crystal; method; remark; result
pseudomorphic Hf overlayer on Mg(0001); RPBE; the same calculation in r2SCAN+rVV10 missed its lab check on wetting; "energy change per atom on transferring metal from its unstrained bulk to monolayer 1 (negative when it wets) 0.92 eV; energy change per atom on transferring metal from its unstrained bulk to monolayer 2 -0.28 eV; energy change per atom on transferring metal from its unstrained bulk to monolayer 3 0.10 eV; excess surface energy of the monolayer-covered substrate over the bare substrate, bulk-metal reference 1.64 J m-2; mean adatom binding energy in the first ML, gas-phase atom reference (positive = bound) 4.97 eV; energy per atom to bury the first monolayer beneath the top substrate layer -0.48 eV"
pseudomorphic Mo overlayer on Rh(111); RPBE; the same calculation in r2SCAN+rVV10 missed its lab check on wetting; "energy change per atom on transferring metal from its unstrained bulk to monolayer 1 (negative when it wets) 0.23 eV; energy change per atom on transferring metal from its unstrained bulk to monolayer 2 0.31 eV; energy change per atom on transferring metal from its unstrained bulk to monolayer 3 0.36 eV; excess surface energy of the monolayer-covered substrate over the bare substrate, bulk-metal reference 0.57 J m-2; mean adatom binding energy in the first ML, gas-phase atom reference (positive = bound) 5.42 eV; energy per atom to bury the first monolayer beneath the top substrate layer -0.87 eV"
pseudomorphic Rh on bare TiC(100); rev-vdW-DF2; the same calculation in r2SCAN+rVV10 missed its lab check on wetting; "energy change per atom on transferring metal from its unstrained bulk to monolayer 1 (negative when it wets) 0.43 eV; energy change per atom on transferring metal from its unstrained bulk to monolayer 2 0.39 eV; energy change per atom on transferring metal from its unstrained bulk to monolayer 3 0.11 eV; excess surface energy of the monolayer-covered substrate over the bare substrate, bulk-metal reference 0.73 J m-2; mean adatom binding energy in the first ML, gas-phase atom reference (positive = bound) 5.68 eV"
pseudomorphic Ni on bare TaC(100); rev-vdW-DF2; the same calculation in r2SCAN+rVV10 missed its lab check on wetting; "energy change per atom on transferring metal from its unstrained bulk to monolayer 1 (negative when it wets) 0.62 eV; energy change per atom on transferring metal from its unstrained bulk to monolayer 2 0.07 eV; energy change per atom on transferring metal from its unstrained bulk to monolayer 3 0.12 eV; excess surface energy of the monolayer-covered substrate over the bare substrate, bulk-metal reference 1.01 J m-2"